First-principles data

## titanium tin sulfide TiSnS4, thin film exposing the (110) face, thickness ≈ 8 Å, indices referred to the ordered cell, Se substituted for the outermost S
DFT-r2SCAN results
E_vac − E_VBM: 6.29 eV

## CaF2 (Pmc21), (010) surface, 4.2 Å film
DFT-PBE results
E_vac − E_VBM: 8.62 eV
lab value: CaF2 (Fm-3m): ionisation energy = 11.96 eV (printed as work function, Fermi energy plus half the gap)

## Si3CGe2 (100) (I-4m2), 3.6-Å-thick slab
rev-vdW-DF2 results
E_vac − E_VBM: 4.50 eV

## ScSbTe3, two-dimensional (2D) nanosheet
DFT-PBE results
E_vac − E_VBM: 5.24 eV

## Sb2SeTe2 (R3m), two-dimensional (2D) nanosheet, 1 layer thick
HSE06@PBE results
remark: doubtful
E_vac − E_VBM: 5.51 eV

## SiSn (Pmma), (001) surface, 18.1 Å film, hydrogen-capped
DFT-HSE06 results
E_vac − E_VBM: 4.46 eV

## tin silicide SnSi2 (I-4m2), (100) face, 8.3 Å layer with hydrogen surface passivation
HSE06@PBE results
E_vac − E_VBM: 4.84 eV

## InAlPSb (11-20) (P3m1), 4.3-Å-thick slab
WC results
E_vac − E_VBM: 5.39 eV

## Al6SbP2As3 (10-10) (P31m), 12.0-Å-thick slab
HSE06@PBE results
E_vac − E_VBM: 5.77 eV

## InAl3AsBi3 (010) (Cm), 11.1-Å-thick slab
DFT-PBEsol results
E_vac − E_VBM: 4.49 eV

## hafnium zirconium carbide HfZrC2 (R-3m), (10-10) face, 3.8-Å-thick slab
DFT-PBEsol results
E_vac − E_VBM: 3.64 eV

## Ga3P2As (11-20) (P3m1), 7.9-Å-thick slab
DFT-PBEsol results
E_vac − E_VBM: 5.26 eV